Simulation summary

Calculations on the H-Mg pair (H<sub>i</sub>–Mg<sub>C</sub>) in carbon (Fd-3m) (Cs-symmetric defect, net charge 0) with RPBE at r²SCAN's lattice (remark: may depend on the cell's size and k-points) yield a H-C bond distance at the defect site of 1.067 Å and a Mg-H bond distance at the defect site of 1.543 Å.

With r²SCAN, we obtain for the H-C pair (H<sub>i</sub>–C<sub>N</sub>) in wurtzite aluminum nitride (charge state +4, C1 symmetry) (remark: the structure may be metastable in r2SCAN) a H-C bond distance at the defect site of 1.077 Å and a net integrated spin magnetization of 0 μB.